| Compound | Symmetry | Method | Result | measured |
|---|---|---|---|---|
| hexagonal Na2ReO3 | P6_3/mcm | r2SCAN+rVV10 | mass density 5.87 g cm⁻³; formation energy ΔEcp relative to the most competing phases -39 meV/atom; cohesive energy per atom 4.99 eV atom⁻¹ | - |
| full-Heusler ScAu2Al | - | DFT (r2SCAN) | mass density 11.03 g cm⁻³; formation energy ΔEcp relative to the most competing phases 28 meV/atom; cohesive energy per atom 4.33 eV atom⁻¹; density of states at the Fermi level 0.44 per eV per atom | - |
| Pd5Au2Sb | I4/mmm | DFT (r2SCAN) | mass density 13.46 g cm⁻³; formation energy ΔEcp relative to the most competing phases -4 meV/atom; cohesive energy per atom 4.01 eV atom⁻¹; density of states at the Fermi level 0.48 per eV per atom | - |
| cubic CrSi | P2_13 | DFT (PBEsol) | mass density 5.65 g cm⁻³; formation energy ΔEcp relative to the most competing phases 81 meV/atom; density of states at the Fermi level 1.07 per eV per atom | density = 5.43 g/cm³ (pycnometry) |
| half-Heusler MgCuSb | - | r2SCAN+rVV10 | mass density 5.95 g cm⁻³; formation energy ΔEcp relative to the most competing phases -56 meV/atom; cohesive energy per atom 3.24 eV atom⁻¹; density of states at the Fermi level 0.11 per eV per atom | - |
| tetragonal Bi7Ga16MoS32 | I4 | DFT (r2SCAN) | mass density 4.47 g cm⁻³; formation energy ΔEcp relative to the most competing phases 36 meV/atom; cohesive energy per atom 3.58 eV atom⁻¹ | - |
| fluorite-type SmH2 | - | DFT (r2SCAN) | mass density 6.53 g cm⁻³; density of states at the Fermi level 0.235 per eV per atom | density = 6.52 g/cm³ |
| orthorhombic Sc4Bi3Te | Cmmm | r2SCAN+rVV10 | mass density 7.36 g cm⁻³; formation energy ΔEcp relative to the most competing phases 13 meV/atom; cohesive energy per atom 4.36 eV atom⁻¹; density of states at the Fermi level 0.31 per eV per atom | - |